Simulation summary

clean Cu(111) surface, inhibitor layer of butylphosphonic acid (bound by BuPO3H2 → PC4H10O3* + ½ H2), 1.48 nm² cell by RPBE//r2SCAN+rVV10 (remark: r2SCAN+rVV10 missed its lab check on layers' densities and losses) -> differential reaction energy per molecule between coverages of 4 and 4.7 nm⁻² 0.22 eV, differential reaction energy per molecule between coverages of 4.7 and 5.4 nm⁻² 3.25 eV, differential reaction energy per molecule between coverages of 5.4 and 6.1 nm⁻² 4.75 eV
clean monoclinic HfO2(001), ordered monolayer of the alcohol C18H38O (R-OH → RO* + H*, R = octadecyl, H* on a surface anion) by BEEF-vdW on rev-vdW-DF2 geometries (remark: not checked against measurements; a small difference, which magnifies errors) -> ΔE per added molecule (2.53 → 3.79 molecules/nm², ΔE < 0 favorable) -2.6 eV
OH-terminated α-quartz SiO2(0001) with 9.7 geminal OH groups per nm², ordered monolayer of the silanetriol C6H8O3Si (O-H* + R-Si(OH)3 → O-Si(OH)2R* + H2O, R = phenyl) by BEEF-vdW on rev-vdW-DF2 geometries (remark: not checked against measurements; the silanes aren't cross-linked; a small difference, which magnifies errors; at one density or more, includes a rearrangement of the surface) -> ΔE per added molecule (3.25 → 4.87 molecules/nm², ΔE < 0 favorable) 0.0 eV
hydroxylated α-Al2O3(0001), with 15.3 bridging OH per nm², ordered monolayer of the aminosilane C15H35NSi (O-H* + R-SiMe2(NMe2) → O-SiMe2R* + HNMe2, R = undecyl) by BEEF-vdW on rev-vdW-DF2 geometries (remark: not checked against measurements; a small difference, which magnifies errors) -> ΔE per added molecule (2.04 → 2.56 molecules/nm², ΔE < 0 favorable) -0.9 eV, ΔE per added molecule (2.56 → 3.41 molecules/nm², ΔE < 0 favorable) 4.2 eV
clean W(110) surface, inhibitor layer of butylphosphonic acid (bound by BuPO3H2 → PC4H10O3* + ½ H2), 1.48 nm² cell by r2SCAN+rVV10 (remark: this method missed its lab check on layers' densities and losses; its electronic state is in doubt) -> differential reaction energy per molecule between coverages of 4.7 and 5.4 nm⁻² -2.43 eV, differential reaction energy per molecule between coverages of 5.4 and 6.1 nm⁻² -0.11 eV
clean Ru(0001) surface, inhibitor layer of phenylphosphonic acid (bound by PhPO3H2 → PC6H6O3* + ½ H2), 1.57 nm² cell by r2SCAN+rVV10 (remark: this method missed its lab check on layers' densities and losses) -> differential reaction energy per molecule between coverages of 0 and 0.6 nm⁻² -4.53 eV, differential reaction energy per molecule between coverages of 0.6 and 1.3 nm⁻² -4.46 eV, differential reaction energy per molecule between coverages of 1.3 and 1.9 nm⁻² -4.39 eV, differential reaction energy per molecule between coverages of 1.9 and 2.5 nm⁻² -1.19 eV
bare Mo(110), inhibitor layer of trichloro(propyl)silane (bound by Si(nPr)Cl3 → SiC3H7* + 3 Cl*), 1.54 nm² cell by RPBE//r2SCAN+rVV10 (remark: r2SCAN+rVV10 missed its lab check on layers' densities and losses; the first product reacted further) -> differential reaction energy per molecule between coverages of 0 and 0.7 nm⁻² -3.72 eV, differential reaction energy per molecule between coverages of 0.7 and 1.3 nm⁻² -3.48 eV, differential reaction energy per molecule between coverages of 1.3 and 2 nm⁻² -1.69 eV